DFT results

Q: What does r²SCAN+rVV10 give for a (011)-oriented surface of BaInAsTe (P2_1/c)?
A: The E_surf is 0.43 J m⁻².

Task: estimate the DFT-r2SCAN result for a (311)-oriented surface of PrPt2 (Fd-3m).
Answer: E_surf 1.49 J m⁻²

Task: estimate the r²SCAN+rVV10 result for a (116)-oriented surface of BaMn2Sb2 (I4/mmm).
Answer: E_surf 0.75 J m⁻²

Task: estimate the r²SCAN+rVV10 result for the (201) surface of BeGa2O4 (Pnma).
Answer: E_surf 1.86 J m⁻²

Q: What does DFT-r2SCAN give for a (10-10)-oriented surface of Ca27SiC26Se9 (P3m1) (remark: may be polar)?
A: The E_surf is 0.86 J m⁻².

Q: What does DFT-r2SCAN give for a (111)-oriented surface of Ta3AgAl2C (Fd-3m)?
A: The E_surf is 2.22 J m⁻².

Task: estimate the DFT-r2SCAN result for the (010) surface of Zn4PS2Br (Pmn21).
Answer: E_surf 0.40 J m⁻²

Task: estimate the r²SCAN+rVV10 result for a (11-20)-oriented surface of CHP (R3m).
Answer: E_surf 1.06 J m⁻²

Task: estimate the r²SCAN+D4 result for a (110)-oriented surface of (C16H17ONTe)(C16H17O2N) (P1).
Answer: E_surf 0.09 J m⁻²

Task: estimate the DFT-r2SCAN result for a (211)-oriented surface of Ag3CdO4 (Pm-3n) (remark: perhaps lowered by a distortion).
Answer: E_surf 0.86 J m⁻²

Q: What does DFT-r2SCAN give for a (110)-oriented surface of Eu3GaO (Pm-3m)?
A: The E_surf is 0.73 J m⁻².

Task: estimate the r²SCAN+rVV10 result for a (001)-oriented surface of Rb4Ag2H3I4F5 (P1).
Answer: E_surf 0.29 J m⁻²

Q: What does DFT-r2SCAN give for the (011) surface of Bi2Ti2O7 (Ima2)?
A: The E_surf is 0.81 J m⁻².

Task: estimate the r²SCAN+rVV10 result for a (4-30)-oriented surface of Cd2Be3Se4S (P1).
Answer: E_surf 0.54 J m⁻²

Q: What does DFT-r2SCAN give for a (10-17)-oriented surface of Zr4W3Re5 (R-3m)?
A: The E_surf is 3.08 J m⁻².

Q: What does r²SCAN+U give for the (0001) surface of CaFeMoSb2(PO4)6 (R3)?
A: The E_surf is 0.61 J m⁻².